Computed values

S2Sb2Te [R-3m] | TM (remark: doubtful) | hole mass (harmonic mean over directions): 0.480 m_e
Se3W [Pm-3m], biaxially strained by +1.6% in the (001) plane | GFN1-xTB (tight binding) | lowest optical phonon at the zone centre (negative if imaginary): -52.94 cm⁻¹
Mg2PSb3Si2 [C2] | DFT (r2SCAN) | lowest optical phonon at the zone centre (negative if imaginary): 63.04 cm⁻¹
Mn2AlGe [I4mm], +2% uniaxial strain along [110], other dimensions held | HSEsol (remark: doubtful: the average over energy may be far from the value at the Fermi level itself, and can even change the other way) | density of states within about 0.2 eV of the Fermi level: 0.242 states/eV per atom
AlCuSm2 [P4/mmm] | DFT (PBEsol) | density of states within about 0.4 eV of the Fermi level: 3.785 states/eV per atom | spin polarisation near the Fermi level: 82.94 % | largest spin moment on one atom: 5.575 μB
Rb4SSe [P4/mmm], biaxially strained by +0.5% in the (001) plane | WC | theoretical band gap: 1.93 eV
CrNb3V2 [Cmmm], biaxially strained by +2.4% in the (001) plane | DFT (r2SCAN) | lattice constant a: 4.386 Å | lattice constant b: 14.02 Å | lattice constant c: 3.063 Å | density: 7.628 g/cm³ | mean distance to the nearest neighbour: 2.676 Å | shortest distance from Nb to its first shell of neighbours: 2.675 Å
GaIn3Se4 [R3m] | MACE-MPA-0+D3(BJ) (machine-learned potential) | volume: 28.9 Å³/atom